Calculated properties

## low-density amorphous InGaZnO4 (5.24 g/cm³), O atom (bonded to 2 In and 1 Ga; 2.98 Å from the defect) at interstitial H (charge -1; as H on metal; nearest metals Zn at 1.8 Å, In at 1.9 Å, In at 2.8 Å, Ga at 2.8 Å and In at 3.1 Å)
r2SCAN meta-GGA results
remark: not checked against measurements; a learned potential made the glass; usually not the lowest form at this charge; without the cell's charged background, about 0.2 eV higher per unit of positive charge; with the core hole its sign may differ
initial-state contribution to the O 1s binding energy shift from the average over O atoms in the defect-free film: -0.42 eV
O 1s binding energy shift in the initial-state approximation, relative to the same atom without the defect: 0.27 eV